First-principles data

Calculations on a P-for-S substitution in Be₂Zn₃SSe₄ (I-4m2) (substitution level 1/5) with r²SCAN+D3(BJ)-ATM yield a net spin magnetic moment per cell of 1 Bohr magnetons and a maximum site-projected spin moment of 0.329 Bohr magnetons.

Calculations on Ni substituting for Fe in Sc2FePt (Fm-3m) (1 in 8) with DFT-PBEsol (remark: doubtful) yield a net spin magnetic moment per cell of 1.911 Bohr magnetons and a maximum site-projected spin moment of 0.566 Bohr magnetons.

Calculations on N substituting for O (site 3 of 4) in Be2La2O5 (C2/c) (1 in 20) with DFT-r2SCAN yield a net spin magnetic moment per cell of 1 Bohr magnetons and a maximum site-projected spin moment of 0.545 Bohr magnetons.

With DFT-HSE06, we obtain for a Mn-for-Ti substitution (site 1 of 2) in Zr₂Ti₄CrN₇ (I4/mmm) (Mn doping level: 25%) (remark: not the ground state) a net spin magnetic moment per cell of 7.046 Bohr magnetons and a maximum site-projected spin moment of 4.117 Bohr magnetons.

With DFT (LDA), we obtain for a Pb-for-Sb substitution in stibioclaudetite (SbAsO₃) (P2₁/c) (substitution level 1/8) a net spin magnetic moment per cell of 1 Bohr magnetons and a maximum site-projected spin moment of 0.279 Bohr magnetons.

With optB88-vdW, we obtain for a Cu-for-Si substitution in akimotoite (magnesium metasilicate) (substitution level 1/8) a net spin magnetic moment per cell of 1 Bohr magnetons and a maximum site-projected spin moment of 0.403 Bohr magnetons.

Calculations on Zr substituting for Li (site 2 of 2) in hexagonal LiO (P63/mmc) (1 in 16) with MVS yield a net spin magnetic moment per cell of 3 Bohr magnetons and a maximum site-projected spin moment of 0.399 Bohr magnetons.

With DFT-r2SCAN, we obtain for a neutral In vacancy (site 1 of 3) in In₃Al₃P₄As₂ (P3m1) (supercell size: 36 atoms) (remark: doubtful) a net spin magnetic moment per cell of 0.486 Bohr magnetons and a maximum site-projected spin moment of 0.145 Bohr magnetons.

With DFT (LDA), we obtain for a neutral As vacancy (next to 4 Al) in ordered In₀.₂₅Al₀.₇₅P₀.₅As₀.₅ (P3m1) (supercell size: 32 atoms) (remark: doubtful: the moment doesn't fit the electron count, so bands are partly filled on this k-mesh) a net spin magnetic moment per cell of 0.556 Bohr magnetons and a maximum site-projected spin moment of 0.030 Bohr magnetons.

With DFT-PBEsol, we obtain for a Si-for-Ga substitution (site 1 of 3) in MnGa (R-3m) (substitution level 1/13) (remark: doubtful) a net spin magnetic moment per cell of 12.06 Bohr magnetons.

Calculations on Se substituting for Br (next to 6 K) in CsK2Br3 (P-3m1) (1 in 12) with DFT-PBEsol yield a net spin magnetic moment per cell of 1 Bohr magnetons and a maximum site-projected spin moment of 0.792 Bohr magnetons.

With DFT (LDA), we obtain for a neutral Mn vacancy in CaMn₂Bi₂ (P-3m1) (supercell size: 30 atoms) (remark: doubtful: the moment doesn't fit the electron count, so bands are partly filled on this k-mesh) a net spin magnetic moment per cell of 4.799 Bohr magnetons and a maximum site-projected spin moment of 4.494 Bohr magnetons.

With DFT (LDA), we obtain for neutral interstitial As in ordered GaAs₀.₁₂₅Sb₀.₈₇₅ (Amm2) (supercell size: 32 atoms) (remark: doubtful) a net spin magnetic moment per cell of 0.331 Bohr magnetons and a maximum site-projected spin moment of 0.084 Bohr magnetons.

Calculations on a neutral Si vacancy in Cr₂Si₂O₇ (C2/m) (supercell size: 33 atoms) with r²SCANh (remark: not the ground state; doubtful: a reported test of magnetic order or of stability may not show what is said of it) yield a net spin magnetic moment per cell of 14 Bohr magnetons.

Calculations on Pb substituting for Li in Li4Ca2MgSi2N6 (C2/m) (1 in 12) with DFT-r2SCAN yield a net spin magnetic moment per cell of 1 Bohr magnetons and a maximum site-projected spin moment of 0.133 Bohr magnetons.

Calculations on a Mn-for-In substitution in indium mononitride (substitution level 1/18) with r²SCAN+rVV10 yield a net spin magnetic moment per cell of 3.926 Bohr magnetons and a maximum site-projected spin moment of 3.409 Bohr magnetons.